ScAgSe2 in P-3m1, +1.5% biaxial strain in the (10-10) plane by mBEEF → mh* (harmonic average over directions) 0.307 m_e, strain-induced change in total energy -1.380 meV atom⁻¹, average in-plane stress (σxx + σyy)/2 (tensile > 0) -0.050 GPa
In2PAs in Pm by mBJ → mh* (harmonic average over directions) 0.189 m_e
barium sulfide (BaS) in Pm-3m, No. 221 by PBEsol+D3(BJ) (remark: doubtful) → mh* (harmonic average over directions) 0.387 m_e
CBr4N2S3 in Pna21, No. 33, external pressure of 1 GPa by TASK (remark: doubtful) → mh* (harmonic average over directions) 2.652 m_e
TeSe3O in P1, No. 1, +4.5% uniaxial strain parallel to [010] by r2SCAN meta-GGA (remark: doubtful: the cells may differ in a second way, such as a distortion that only some of them made, so their differences needn't come from the stated change) → mh* (harmonic average over directions) 1.322 m_e, σ (uniaxial, tension positive) 0.596 GPa
LuAgMo2O8 in P-3m1, No. 164, external pressure of 5 GPa by r2SCAN meta-GGA (remark: doubtful) → mh* (harmonic average over directions) 5.647 m_e
C14H14Cl2N2O4Pt in C2/c, No. 15, external pressure of 6 GPa by rVV10 (remark: doubtful) → mh* (harmonic average over directions) 3.453 m_e
LuSbO3 in R3m, No. 160 by GGA-PBEsol (remark: doubtful) → mh* (harmonic average over directions) 2.092 m_e